DFT results

Calculations on one Zn atom on a free-standing graphene membrane with an O-substituted one-ring nanopore (6 C atoms missing, 6 rim atoms replaced by O) with HSE06+rVV10 on r2SCAN+rVV10 geometries (remark: the same calculation in r2SCAN+rVV10 missed its lab check) yield an E_bind at the most favourable binding site, free-atom reference, positive when bound of 0.17 eV, an energy at the penetration transition state, referenced to the free atom of 0.32 eV, an energy of the most strongly bound site measured from the adatom state on the pristine sheet of -0.02 eV and an energy change from an adatom on the pristine sheet to the transition state for crossing the sheet of 0.47 eV.